Compound	Space group	Theory	Heat of formation [eV per atom]	measured
MnSr2SbO6	I4/m, no. 87	r2SCAN+U	-2.5	-
KMoO6P	Fddd, no. 70	r2SCAN meta-GGA	-2.3	-
GeSe	R-3m, no. 166	r2SCAN+rVV10	-0.2	GeSe (Pnma): formation enthalpy -50.3 kJ/mol (298.15 K, fluorine combustion calorimetry)
InCuP2Se6	P-31c, no. 163	r2SCAN+rVV10	-0.3	-
Zr7Ba2O16	R-3, no. 148	r2SCAN meta-GGA	-3.6	-
CaO3	Aea2, no. 41	r2SCAN meta-GGA	-1.5	-
CdCs4Sb2Cl12	R-3m, no. 166	r2SCAN+rVV10	-1.8	-
Zn4Ag3F12	Im-3, no. 204	r2SCAN meta-GGA	-2.1	-
IrYBa2O6	Fm-3m, no. 225	r2SCAN meta-GGA	-2.6	-
AlCsO2	Fd-3m, no. 227	r2SCAN meta-GGA	-2.8	-
BeCdSe2	Pna2_1, no. 33	r2SCAN meta-GGA	-0.8	-
Yb(NH2)2	I41/amd	r2SCAN meta-GGA	-0.6	-
InO2H	Pmn2_1, no. 31	r2SCAN meta-GGA	-1.6	-
CeRu4P12	Im-3	r2SCAN meta-GGA	-0.8	-
Sn2Sr5P6	Pbam, no. 55	r2SCAN+rVV10	-1.1	-
Ti2Rb3Br9	Cmc2_1, no. 36	r2SCAN+U+rVV10	-1.7	Ti2Rb3Br9 (phase not stated): formation enthalpy -606.4 kcal/mol